Calculated properties

* Cu2BSe3 (space group Cmc21): r2SCAN meta-GGA ΔEf -0.20 eV/atom
* ordered SrAg2Sb1.5As0.5 (space group P-4m2): r2SCAN+rVV10 ΔEf -0.48 eV/atom
* PdSbAs (space group P213): r2SCAN meta-GGA ΔEf -0.33 eV/atom
* Ni2Ti3Hf2 (space group C2/m): r2SCAN meta-GGA ΔEf -0.22 eV/atom
* Si (space group C2/m): r2SCAN meta-GGA ΔEf 0.10 eV/atom
* Tl4OIBr (space group P21/m): r2SCAN+rVV10 ΔEf -0.77 eV/atom
* Ba2CsIO6 (space group R-3): r2SCAN meta-GGA ΔEf -1.84 eV/atom
* Sc2Pd3Ga5 (space group Cmc21): r2SCAN meta-GGA ΔEf -0.72 eV/atom
* CoFeHfSc (space group F-43m): r2SCAN meta-GGA ΔEf -0.19 eV/atom
* CoNi2Al3 (space group P4/mmm): r2SCAN meta-GGA ΔEf -0.63 eV/atom
* InCuY (space group Pmma): r2SCAN meta-GGA ΔEf -0.47 eV/atom
* Fe2Si (space group Cmcm): r2SCAN meta-GGA ΔEf -0.17 eV/atom; vs experiment: Fe2Si (phase not stated): formation enthalpy = -77.9 kJ/mol, or -0.269 eV/atom
* Hg3TeS2F6 (space group P-3m1): r2SCAN+rVV10 ΔEf -1.39 eV/atom
* VMg2Lu3S8 (space group R-3m): r2SCAN meta-GGA ΔEf -1.92 eV/atom
* Li4SeO5 (space group C2/c): r2SCAN meta-GGA ΔEf -1.73 eV/atom
* MnTl2CsBr6 (space group P21/c): r2SCAN+U+rVV10 ΔEf -1.13 eV/atom
* InPt4Sc3 (space group Pmma): r2SCAN meta-GGA ΔEf -1.16 eV/atom
* Mn2Ca3O8 (space group R-3m): r2SCAN+U ΔEf -2.38 eV/atom
* AlCdAu2Li4 (space group P-4m2): r2SCAN meta-GGA ΔEf -0.48 eV/atom
* Sr12As6N (space group R-3): r2SCAN+rVV10 ΔEf -1.12 eV/atom
* Sr3Co2RuO9 (space group P1): r2SCAN+U ΔEf -2.04 eV/atom
* RuTa2Te4 (space group P-1): r2SCAN+rVV10 ΔEf -0.41 eV/atom
* C6H10N4 (space group P21/c): r2SCAN+rVV10 ΔEf -0.07 eV/atom
* MoMgPoO6 (space group P21212): r2SCAN+rVV10 ΔEf -2.04 eV/atom